Computed values

r²SCAN+rVV10 predicts that germanium (100)-(2×1) whose dimers each hold one OH and one hydrogen, all OH on the same side of the row, after 2.3 OH per nm² are replaced by fluorine (1.28 nm² cell) (remark: this method missed its lab check on level shifts) has a valence band maximum of the slab's upper half relative to vacuum of -5.83 eV and a LUMO level of the upper half of the slab relative to vacuum of -4.44 eV.

detailed balance with unit sticking on r²SCAN+rVV10//rev-vdW-DF2 gives HI adsorbate on Al/Cu-terminated η2-CuAl(001) slab (axes b < c < a) (remark: the same calculation in rev-vdW-DF2 missed its lab check on binding energies; some starts fell apart, so it may be short-lived) a desorption rate constant at 200 °C, log10(k/s⁻¹) of 10.9, a desorption rate constant at 300 °C, log10(k/s⁻¹) of 11.5 and a desorption rate constant at 400 °C, log10(k/s⁻¹) of 11.9.

DD-PBE0 on HSE06 geometries predicts that a lanthanum-on-hafnium substitution paired with a carbon-on-oxygen substitution in monoclinic HfO₂ [P2₁/c] (charge 0, spin 1/2, on the O site with 4 Hf at a mean 2.20 Å, about C1 symmetry, nucleus: Hf with 6 O at 2.00 to 2.35 Å and 1 C at 2.13 Å, 2.13 Å from the atom with the most spin) (remark: the isotropic part lacks core polarization) has a ¹⁷⁷Hf Fermi contact hyperfine interaction of -15.0 MHz and a dipolar ¹⁷⁷Hf hyperfine coupling constant T (A∥ = a_iso + 2T) of 1.05 MHz.

r²SCAN gives a Zn atom (bonded to 4 O; 3.10 Å from the defect) at an O vacancy with one H 2.3 Å away (charge -1; as H on metal; the missing O was bonded to 2 Ga and 1 Zn; the metals nearest to the vacant site are Ga at 1.6 Å, Ga at 1.8 Å, Zn at 2.5 Å, Zn at 2.9 Å and Zn at 3.3 Å) in amorphous ternary oxide containing gallium and zinc in a mole ratio of 1 to 5 (remark: not checked against measurements; a learned potential made the glass; metals trap two of the electrons, and in HSE06 such forms are almost never as stable as charge +1; without the cell's charged background, about 0.2 eV higher per unit of positive charge; with the core hole its sign may differ) a ΔE_B(Zn 1s, initial state) with respect to the pristine-film Zn average of 0.00 eV and a Zn 1s BE shift (initial state only, same atom, defective minus pristine) of -0.17 eV.

rev-vdW-DF2 predicts that an ordered monolayer of the phosphonic acid C7H9O3P (R-PO(OH)2 → RPO3H* + ½ H2, R = benzyl) on Ni(111) (clean surface) (remark: not checked against measurements; a small difference, which magnifies errors) has a ΔE_rxn per additional molecule for a coverage change from 3.21 to 3.85 nm⁻² (exothermic if negative) of -1.6 eV and a ΔE_rxn per additional molecule for a coverage change from 3.85 to 4.81 nm⁻² (exothermic if negative) of -1.3 eV.

HSE gives the copper interstitial paired with a tin-on-silicon substitution in α-quartz O₂Si [P3₂21] (charge 0, spin 1/2, about C1 symmetry, nucleus: O with 1 Si at 1.61 Å, 1 Cu at 1.97 Å and 1 Sn at 2.10 Å, 2.1 Å from the atom with the most spin) (remark: this charge is never the stable one) a ¹⁷O HFC principal value A_ii (lowest in magnitude) of -15.0 MHz, a ¹⁷O principal hyperfine coupling constant (middle by magnitude) of -15.1 MHz, an oxygen-17 hyperfine interaction tensor eigenvalue farthest from zero of -19.8 MHz and a core correction A_1c to the ¹⁷O Fermi-contact hyperfine coupling of 0.61 MHz.

B3LYP-D4/C-PCM gives the first transition state (TS1) for aqueous Sc-N scission in the ScN model cluster Sc(OH)F(H₂O)-NHSc(OH)₂(H₂O) by HF in the presence of H₃O⁺ (3 further explicit waters, etchant at 1 mol/L, its parts already together, a path on which the metal first binds the new group; at this point: Sc-F forms) a Sc–N(leaving group) distance of 2.166 Å, a magnitude of the imaginary frequency ν‡ of 108 cm⁻¹, an internuclear distance of the nascent Sc–F bond of 2.967 Å and an angle between the incoming and leaving groups at the reaction center of 91 °.

r²SCAN gives the recoil ejection of SiH3 from the surface of H/Si(110) at 1 ML on top Si sites, with an excess of 9.6 H per nm² (kick along the outward normal to the group SiH3 as a whole, which has 1 Si-Si bond to the surface and whose Si lies 2.44 Å below the highest atom, 1.25 nm² cell at 0 K) (remark: Bader's method divides the host's own bonds unreliably) a Bader charge on the kicked Si atom before the kick of 1.88 e and an average net atomic charge (Bader) per Si atom bonded to it before the recoil is applied of 1.24 e.

DD-PBE0 on HSE06 geometries predicts that the oxygen vacancy paired with a fluorine-on-oxygen substitution in hexagonal La₂O₃ [P3̄m1] (charge -2, spin 3/2, on the O site with 6 La at a mean 2.73 Å and the O site with 4 La at a mean 2.39 Å, about Cs symmetry, nucleus: O with 4 La at 2.30 to 2.43 Å, 2.43 Å from the atom with the most spin, mean of 2 alike) (remark: the ground state is unsure) has a Fermi contact hyperfine coupling a_iso of ¹⁷O of -1.06 MHz, an electron–nuclear dipolar coupling constant T for ¹⁷O (A∥ = A_iso + 2T) of 1.04 MHz, a nuclear quadrupole coupling constant of ¹⁷O of -1.22 MHz and a local spin population from Voronoi analysis of 0.124 electrons.

optB86b-vdW on r²SCAN geometries predicts that a titanium-on-niobium substitution in N₃Nb₄ [I4/mmm] (the lowest of the inequivalent sites) (remark: not checked against measurements) has a Ti impurity formation energy, referenced to bulk Ti and bulk Nb of -1.16 eV.

DD-PBE0 on HSE06 geometries predicts that Pd on Si's site in β-Si3N4 [P63/m] (charge -2, spin 1, about Cs symmetry, nucleus: Si with 4 N at 1.66 to 1.75 Å, 3.19 Å from the atom with the most spin, mean of 2 alike) has a local spin population from Voronoi analysis of 0.012 electrons.

LAK on r²SCAN geometries gives an O atom (bonded to 1 In and 3 Zn; 3.40 Å from the defect) at an O vacancy (charge 0; the missing O was bonded to 2 In and 2 Zn; nearest metals In at 1.5 Å, Zn at 1.9 Å, Zn at 2.4 Å, In at 2.5 Å and Zn at 2.9 Å) in amorphous ternary oxide containing indium and zinc in a mole ratio of 1 to 2 (remark: such values missed their lab check; a learned potential made the glass; includes a lasting rearrangement of the glass; the sign means little, as η is near 1) a C_Q (e²qQ/h) of ¹⁷O of -2.51 MHz.

HSE gives a vanadium-on-indium substitution in bixbyite In₂O₃ [Ia3̄] (charge 0, spin 1, on the In site with 6 O at a mean 2.19 Å, about C2 symmetry, nucleus: In with 6 O at 2.18 to 2.22 Å, 3.8 Å from the atom with the most spin, mean of 2 alike) (remark: the isotropic part lacks core polarization) an A(¹¹⁵In) principal value (smallest in magnitude) of 7.56 MHz, a principal ¹¹⁵In hyperfine coupling constant of intermediate magnitude of 7.78 MHz and a ¹¹⁵In hyperfine A-tensor eigenvalue with the largest absolute value of 9.06 MHz.

r²SCAN predicts that Mn at the Ir/TaN coincidence phase boundary, (111) plane of Ir against the Ta-terminated (0001) plane of WC-type TaN (substituting on the most open Ir site, one solute atom per 1.02 nm², matched at 16:13 surface cells, rotated by 13.9°, TaN strained by 2.7% and 2.7%) (remark: not checked against measurements; an idealized interface, with no sites tried inside the TaN) has a dopant or impurity segregation energy, bulk Ir substitutional site as zero (negative if trapped) of 0.55 eV.

harmonic transition-state theory on RPBE//rev-vdW-DF2 predicts that SiHF₃* → SiF₃* + H* on Si-terminated ZrSi₂(021) (c < a < b) has a log₁₀ of the forward rate constant k_f (s⁻¹) at 200 °C of 7.1, a log₁₀ of the forward rate constant k_f (s⁻¹) at 300 °C of 7.9, a log₁₀ of the forward rate constant k_f (s⁻¹) at 400 °C of 8.5, a log10 k_b (s⁻¹ per site, unit coverages) at 300 °C of 2.0 and a log10 of the reaction probability per gas-surface collision at 300 °C of -8.1.

r²SCAN ΔSCF on r²SCAN+rVV10 geometries predicts that a surface Cu atom (bonded to O; 1.1 Å below the adsorbate-free surface's top heavy atom; one of 2 alike) beside reacted NF3 (split into NO (with O from the slab, with no bond to the surface) and 3 × F (on Cu)) on bare Cu2O(111) (coverage 0.81 per nm²) (remark: its lab check passed, but had no case like this; another termination may be more stable; the surface is metastable, as it has a lower form; includes a rearrangement of the slab; its calibration, in a metal, may not carry over; other products may be lower; less sure, as electrons probably drifted into a level that the hole pulls down; less sure for a transition metal in a compound) has a binding energy E_b of the copper 2p3/2 level with respect to the vacuum level of the surface without adsorbates (calibrated to one measured line) of 937.22 eV.